1. monoclinic ZrO2, yttrium-on-zirconium substitution paired with a magnesium-on-zirconium substitution, lowest formation energy configuration for each q: DD-r²SCAN (remark: the pair may not be bound; not checked against measurements) lowest principal value of the elastic dipole (positive if it expands the crystal) (charge -3, Fermi level at the valence band top) 6.0 eV, middle principal value of the elastic dipole (positive if it expands the crystal) (charge -3, Fermi level at the valence band top) 6.6 eV, highest principal value of the elastic dipole (positive if it expands the crystal) (charge -3, Fermi level at the valence band top) 21.1 eV
2. am-HfO2 with a surface OH concentration of 6.7 per nm², Ta atom (bonded to 5 F, and to 2 O of the surface) of intact adsorbed TaF5, adsorbate coverage of 0.84 per nm²: HSE06 ΔSCF on r²SCAN+rVV10 geometries (remark: its lab check passed, but had no case like this; one small patch, and a learned potential made the glass; its calibration, in a metal, may not carry over; less sure, as electrons probably drifted into a level that the hole pulls down; less sure for a transition metal in a compound) core-level Ta 4f7/2 binding energy (from the vacuum level of the adsorbate-free surface, calibrated to one measured line) 32.86 eV
3. Ge(111) saturated with one H on every outermost Ge atom, reaction Ge-H* + TiCl4 → Ge-TiCl3* + HCl (ligand exchange on a hydrogen-ended surface), cell cross-section 1.25 nm² parallel to the surface: transition-state theory on HSE06-D3(BJ)//r²SCAN+rVV10 (remark: not checked against measurements) log10 of the rate constant of crossing the barrier in s⁻¹ (from the adsorbed state, 300 °C) -0.8, log10 of the rate constant of crossing the barrier in s⁻¹ (from the adsorbed state, 400 °C) 1.2
4. clean Si(001)-(2×1) surface with Sb as the topmost atomic layer, neutral S atom on Si's site, cell cross-section 2.36 nm² parallel to the surface: rev-vdW-DF2//r²SCAN+rVV10 (remark: r2SCAN+rVV10 missed its lab check; may include the trapping of the dopant's carrier; the dopant has lost some of that site's bonds) segregation energy from the ninth atomic layer to the fourth atomic layer (between the dimer rows) (negative if favourable) 0.06 eV
5. diamond (C), zinc at a substitutional site, charge -1, spin 1/2, about C3v symmetry, nucleus: C with 3 C at 1.49 Å and 1 Zn at 1.85 Å, with the most spin: r²SCAN on HSE06 geometries net spin on the atom (in its Voronoi cell) 0.405 electrons
6. gaseous InH3(NCMe), name: (acetonitrile)trihydridoindium: binary-encounter-Bethe (BEB) theory on G0W0 levels//ωB97X-D3(BJ) (remark: not checked against measurements) total electron-impact ionization cross section at 10 eV 0.161 Å², total electron-impact ionization cross section at 12 eV 0.955 Å², total electron-impact ionization cross section at 15 eV 2.31 Å², total electron-impact ionization cross section at 20 eV 4.79 Å², total electron-impact ionization cross section at 30 eV 8.46 Å², total electron-impact ionization cross section at 50 eV 11.6 Å²
7. alpha-Al2O3 [R-3c], Os on Al's site, charge +1, spin 1, about C1 symmetry, nucleus: Al with 6 O at 1.83 to 2.00 Å, 2.87 Å from the atom with the most spin: PBEsol on HSE06 geometries (remark: not fully relaxed) quadrupole coupling eQVzz/h of ²⁷Al -2.61 MHz, net spin on the atom (in its Voronoi cell) 0.006 electrons
8. ordered Hf0.5Zr0.5O2 [No. 7], rhodium-on-hafnium substitution, μ_tot(q = -1) = 0 μB, μ_tot(q = -2) = 1 μB: DD-r²SCAN (remark: a lower electronic state was found; the host also self-traps holes; such values missed their lab check) emission width at 0 K (hole capture at charge -2) 0.54 eV